Q: What does TASK give for Ba-site Sr (11-fold site) in triclinic Ba2N3P in P-1, #2 (1/12 substitution)?
A: The calculated widest band gap in the vicinity of the Fermi level is 3.111 eV and the calculated gap between the highest occupied and lowest unoccupied levels is 3.111 eV.

Q: What does r2SCAN give for a (010) slab of wolframite-type magnesium molybdate in P2/c, #13 (slab thickness = 17.1 Å)?
A: The electron affinity is 4.09 eV.

Task: estimate the WC result for a neutral Sc vacancy (site 2 of 2) in monoclinic discandium trisulfide in C2/c, #15 (supercell of 30 atoms) (remark: doubtful: the moment doesn't fit the electron count, so bands are partly filled on this k-mesh).
Answer: calculated widest band gap in the vicinity of the Fermi level 0.891 eV and calculated gap between the highest occupied and lowest unoccupied levels 0.000 eV
Experiment gives undoped Sc2S3 (Fddd) a band gap of 2.8 eV.

Q: What does r2SCAN+SOC give for a neutral Zn self-interstitial in cubic RhSnZn in F-43m, #216 (24-atom cell, chemical potentials of the pure elements)?
A: The formation enthalpy is 0.11 eV.

Task: estimate the PBEsol result for the (10-10) surface of Y2SiSe in R-3m (4.7 Å film).
Answer: workfunction 3.57 eV

Task: estimate the r2SCAN+SOC result for a (110) slab of monoclinic PPd3Pt in C2/m, #12 (slab thickness = 10.6 Å) (remark: doubtful: it includes the strain energy of another functional's geometry).
Answer: surface energy γ 1.74 J/m2

Q: What does OFR2 give for Ag2Al in P-62m?
A: The density of states within about 0.4 eV of the Fermi energy is 0.267 states/eV per atom.

Task: estimate the WC result for Li-site Mn in hexagonal lithium niobite in P63/mmc, #194 (1/8 substitution).
Answer: cell spin magnetic moment 4.048 Bohr magnetons and largest atomic spin magnetic moment 4.075 Bohr magnetons

Q: What does PBEsol give for orthorhombic Co3Cu3Pt2 in C222, #21?
A: The avg. distance from Co to its 12 NNs is 2.574 Å.

Q: What does AM05 give for a neutral Al-on-Ti antisite in rhombohedral titanium trialuminide in R-3m, #166 (36-atom simulation cell, Ti-rich chemical potentials) (remark: doubtful: it includes the strain energy of another functional's geometry)?
A: The formation enthalpy is -0.02 eV.

Task: estimate the r2SCAN result for Al-site Ag in Heusler AlNbRu2 (1/8 substitution).
Answer: density of states within about 0.4 eV of the Fermi energy 0.360 states/eV per atom

Q: What does r2SCAN give for a neutral Sr vacancy in NaSr4B3N6 in Im-3m (28-atom cell)?
A: The cell spin magnetic moment is 1.997 Bohr magnetons and the largest atomic spin magnetic moment is 0.116 Bohr magnetons.

Q: What does PBEsol give for tetragonal B2BaIrRh in I-4m2, #119?
A: The bulk modulus K is 103 GPa.

Task: estimate the MACE-MPA-0 (machine-learned potential) result for orthorhombic MgNi3PdPt4 in Fmm2, #42.
Answer: bulk modulus K 182 GPa

Task: estimate the HSE06+D3(BJ) result for trigonal S7Sn3TeZr in P3m1, #156.
Answer: density of states within about 0.4 eV of the Fermi energy 0.141 states/eV per atom

Task: estimate the HSE06 result for Al-site Ga (site 4 of 4) in tetragonal Al9Hf2Sc in P4/mmm, #123 (1/36 substitution).
Answer: energy of substitution -0.02 eV